DFT results

## non-crystalline ZnO-Ta₂O₅-TiO₂ (molar ratio 47.3:18.3:34.3)
r2SCAN with HSE06's shift results
remark: a learned potential made the glass
calculated Tauc gap: 4.224 eV
refractive index at 633 nm: 2.160

## non-crystalline Hf₀.₆₇Y₀.₁₉Zr₀.₁₄O₀.₈₂N₀.₇₂
r2SCAN with HSE06's shift results
remark: a learned potential made the glass
calculated Tauc gap: 3.191 eV
refractive index at 633 nm: 2.448

## amorphous Hf80Ti13Ta7 oxide
r2SCAN with HSE06's shift results
remark: a learned potential made the glass
calculated Tauc gap: 4.228 eV
refractive index at 633 nm: 2.141

## non-crystalline In₂O₃-ZnO-WO₃ (molar ratio 47.1:33.8:19.1)
r2SCAN with HSE06's shift results
remark: a learned potential made the glass
calculated Tauc gap: 2.916 eV
refractive index at 633 nm: 2.119

## non-crystalline ZrO₂-Ta₂O₅-HfO₂ (molar ratio 76:17:7)
r2SCAN with HSE06's shift results
remark: a learned potential made the glass
calculated Tauc gap: 4.841 eV
refractive index at 633 nm: 2.177

## non-crystalline Ge₃₁Te₃₀Sb₂₃Se₁₆
r2SCAN with HSE06's shift results
remark: a learned potential made the glass; this method failed a lab check: Tauc gap, between like materials
calculated Tauc gap: 0.444 eV

## non-crystalline Ta₂O₅-BaO (molar ratio 78.6:21.4)
r2SCAN with HSE06's shift results
remark: a learned potential made the glass
calculated Tauc gap: 4.629 eV
refractive index at 633 nm: 2.059

## non-crystalline Te₃₇As₃₂Sb₃₁
r2SCAN with HSE06's shift results
remark: a learned potential made the glass; this method failed a lab check: Tauc gap, between like materials
calculated Tauc gap: 0.575 eV

## non-crystalline Se₆₅Si₁₉Ge₁₆
r2SCAN with HSE06's shift results
remark: a learned potential made the glass; this method failed a lab check: Tauc gap, between like materials
calculated Tauc gap: 1.911 eV

## amorphous Si89Sr11 oxynitride with 63% N
r2SCAN with HSE06's shift results
remark: a learned potential made the glass
calculated Tauc gap: 4.726 eV
refractive index at 633 nm: 1.858

## non-crystalline Te₅₆Ge₄₄
r2SCAN with HSE06's shift results
remark: a learned potential made the glass; this method failed a lab check: Tauc gap, between like materials
calculated Tauc gap: 0.423 eV

## non-crystalline La₀.₅₅Zr₀.₃₇Y₀.₀₈O₀.₈₆N₀.₅₅
r2SCAN with HSE06's shift results
remark: a learned potential made the glass
calculated Tauc gap: 3.171 eV
refractive index at 633 nm: 2.390

## non-crystalline B₂O₃-SrO-SiO₂ (molar ratio 32.5:35.8:31.8)
r2SCAN with HSE06's shift results
remark: a learned potential made the glass
calculated Tauc gap: 6.722 eV
refractive index at 633 nm: 1.576

## non-crystalline HfO₂-Ta₂O₅-Al₂O₃-ZrO₂ (molar ratio 64.2:16.4:9.4:10.1)
r2SCAN with HSE06's shift results
remark: a learned potential made the glass
calculated Tauc gap: 4.965 eV
refractive index at 633 nm: 2.056

## non-crystalline Si₀.₈₁Ca₀.₁₉O₀.₆₁N₀.₈
r2SCAN with HSE06's shift results
remark: a learned potential made the glass
calculated Tauc gap: 5.140 eV
refractive index at 633 nm: 1.824

## non-crystalline HfO₂-Ta₂O₅-La₂O₃ (molar ratio 78.8:13.9:7.3)
r2SCAN with HSE06's shift results
remark: a learned potential made the glass
calculated Tauc gap: 5.022 eV
refractive index at 633 nm: 2.087